Simulation summary

compound, space group, case, method, calculated energy band gap [eV], experiment
trigonal HfZrSe4, P-3m1, biaxially strained by +2.25% in the (0001) plane, HSE06@PBE, 1.03, -
hexagonal diamond (C), -, P = 6 GPa, GW (G0W0 from PBEsol), 4.42, C (phase not stated) at ambient pressure: band gap 5.4 eV
thortveitite-type In2Si2O7, -, -, LDA, 3.06, -
ScInN2, R-3m, -, GW (G0W0 from PBE), 2.95, -
orthorhombic Co2GeSi, Pmn2_1, -, revPBE, 0.00, -
ZrCo2, Fd-3m, +0.5% biaxial strain in the (001) plane, r²SCAN, 0.00, -
trigonal IrCu2, P-3m1, "(0001) biaxial strain, ε∥ = -4.5%, ε⊥ = 0", SCAN, 0.00, -
rhombohedral Bi3Sb5, R3m, +4.5% [0001]/[11-20] shear strain, GGA-PBE, 0.00, -